DFT results

molybdenum thermal ALD on Mo(110), precursor MoO<sub>2</sub>I<sub>2</sub>, second reactant CH<sub>3</sub>CH<sub>2</sub>I, third reactant H<sub>2</sub>, doses: 10 Pa for 2 s then 100 Pa for 10 s then 100 Pa for 10 s, with 5 s purges
functional: a mean-field microkinetic model on optB88-vdW//rev-vdW-DF2 (worse than guessing on published processes)
remark: this model missed its lab check; saturation is unsure, as dense layers rebuild the surface; no growth of Mo; that may be false, as this functional puts deposition too far uphill; not yet steady
net Mo GPC at 200 °C: 0.015 atoms/nm²

thermal ALD of MoSi2 on Si-terminated tetragonal MoSi2(112) from MoH2Cp2, then SiH4, doses: 10 Pa for 2 s then 100 Pa for 10 s, with 5 s purges
functional: a mean-field microkinetic model on optB88-vdW//rev-vdW-DF2 (worse than guessing on published processes)
remark: this model missed its lab check; growth from the precursor alone may be false; the model has no sink for the precursor's carbon, so any that stays limits growth; saturation is unsure, as dense layers rebuild the surface; no growth of MoSi2, with solid SiC favoured; that may be false, as this functional puts deposition too far uphill
net Mo GPC at 200 °C: 0.00 atoms/nm²
net Si GPC at 200 °C: 0.00 atoms/nm²
net Mo GPC at 400 °C: 0.00 atoms/nm²
net Si GPC at 400 °C: 0.00 atoms/nm²

thermal ALD process for Mo<sub>3</sub>Si with MoOCl<sub>4</sub> as the first precursor and Si<sub>2</sub>H<sub>6</sub> as the second reactant on Si-terminated Mo<sub>3</sub>Si(110), doses: 10 Pa for 2 s then 100 Pa for 10 s, with 5 s purges
functional: a mean-field microkinetic model on r2SCAN+rVV10//rev-vdW-DF2 (worse than guessing on published processes)
remark: this model missed its lab check; some by-products' volatility is assumed; saturation is unsure, as dense layers rebuild the surface; self-limited growth, off the film's composition; the amount may depend on the film's assumed reach
net Mo GPC at 400 °C: 0.96 atoms/nm²
net Si GPC at 400 °C: 1.9 atoms/nm²